Ta₂O₅ (space group Cmmm), (100) biaxial strain, ε∥ = +3.6%, ε⊥ = 0 by HSE06 => avg. NN distance rNN 1.970 angstrom, shortest O nearest-neighbour distance 1.932 angstrom, longest center-to-vertex distance in the O coordination polyhedron 2.300 angstrom
TiSn₂O₆ (space group P3̄1m), in the ZrSn₂O₆ lattice by r²SCAN => avg. NN distance rNN 2.070 angstrom, ⟨d⟩ from the Ti site to its 6 NNs 2.059 angstrom
L12 Ni3Co (space group Pm-3m) by r²SCAN => avg. NN distance rNN 2.467 angstrom, cell parameter a 3.488 angstrom, ⟨d⟩ from the Co site to its 12 NNs 2.467 angstrom
In5PBi2Sb2 (space group R3m), on the lattice of Ga5PBi2Sb2 by r²SCAN => avg. NN distance rNN 2.605 angstrom, average distance from the In site to its first coordination shell 2.634 angstrom